Compound	Symmetry	Case	Functional	Result
gallium(III) nitride	-	Cu-on-Ga substitution (Cu_Ga)	the study of a defect (r²SCAN, against HSE06's band edges)	ΔEf of the defect at midgap under optimal growth conditions for its formation 3.91 eV
IrO₆Sc₃	#148	interstitial N atom (Nᵢ)	the study of a defect (r²SCAN, against HSE06's band edges)	ΔEf of the defect at midgap under optimal growth conditions for its formation 3.92 eV; formation energy of the interstitial with the Fermi level at midgap, referenced to the pure element 2.89 eV
CuAu-ordered InGaSb2	P-4m2	Ge on Sb's site	the study of a defect (r²SCAN+rVV10, against HSE06's band edges)	ΔEf of the defect at midgap under optimal growth conditions for its formation 0.19 eV
In4SnSe4	Pa-3	interstitial Br	the study of a defect (r²SCAN, against HSE06's band edges)	ΔEf of the defect at midgap under optimal growth conditions for its formation 0.89 eV; formation energy of the interstitial with the Fermi level at midgap, referenced to the pure element -0.32 eV
As₃In₄P	#25	interstitial F atom (Fᵢ)	the study of a defect (r²SCAN+rVV10, against HSE06's band edges)	ΔEf of the defect at midgap under optimal growth conditions for its formation 0.88 eV; formation energy of the interstitial with the Fermi level at midgap, referenced to the pure element -2.67 eV
elemental silicon	-	substitutional Ir impurity (Ir_Si)	the study of a defect (r²SCAN, against HSE06's band edges)	ΔEf of the defect at midgap under optimal growth conditions for its formation 2.17 eV
Mg₄SSe₃	#160	interstitial Li atom (Liᵢ)	the study of a defect (r²SCAN+rVV10, against HSE06's band edges)	ΔEf of the defect at midgap under optimal growth conditions for its formation -0.57 eV; formation energy of the interstitial with the Fermi level at midgap, referenced to the pure element -1.23 eV
SiO2	Pm-3m	Se on Si's site	the study of a defect (r²SCAN, against HSE06's band edges)	ΔEf of the defect at midgap under optimal growth conditions for its formation 1.90 eV
tellurium pentoxide	#4	N-on-O substitution (N_O)	the study of a defect (r²SCAN, against HSE06's band edges)	ΔEf of the defect at midgap under optimal growth conditions for its formation 4.15 eV
calcite-type indium orthoborate	-	interstitial Cu atom (Cuᵢ)	the study of a defect (r²SCAN, against HSE06's band edges, with one trapped carrier's self-interaction removed)	ΔEf of the defect at midgap under optimal growth conditions for its formation 2.98 eV; copper interstitial defect formation energy relative to the pure element, with the Fermi level at midgap 2.98 eV
Cu₂GaInSe₂Te₂	#5	interstitial Zn atom (Znᵢ)	the study of a defect (r²SCAN+rVV10, against HSE06's band edges)	ΔEf of the defect at midgap under optimal growth conditions for its formation 2.39 eV; formation energy of the interstitial with the Fermi level at midgap, referenced to the pure element 1.56 eV
Cd₄SSe₃	#31	interstitial Ag atom (Agᵢ)	the study of a defect (r²SCAN, against HSE06's band edges)	ΔEf of the defect at midgap under optimal growth conditions for its formation 0.59 eV; formation energy of the interstitial with the Fermi level at midgap, referenced to the pure element 0.59 eV